Simulation summary

Q: What does r2SCAN give for CoNbTa in No. 69?
A: The permittivity at 633 nm (ε1) is -3.0 and the permittivity at 633 nm (ε2) is 30.

Task: estimate the r2SCAN result for Ga3Ni4Zr in No. 166.
Answer: electrons per atom (filled shells, Ga 4p) 2.5 and band centre from the Fermi level (filled shells, Ga 4p) -4.02 eV